Calculated properties

Pm-3n W(110) on Pm-3m Ca3SnO(110) by r²SCAN+rVV10 with HSE06 band edges (remark: this method failed a lab check: a barrier's change between two metals on one substrate) -> n-type SBH 0.343 eV, p-type SBH -0.102 eV
Gd2BiO2(001)/LiF(100) contact by r²SCAN+rVV10 with HSE06 band edges (remark: this method failed a lab check: a barrier's change between two metals on one substrate; 4f levels left out) -> n-type SBH 7.66 eV, p-type SBH 4.19 eV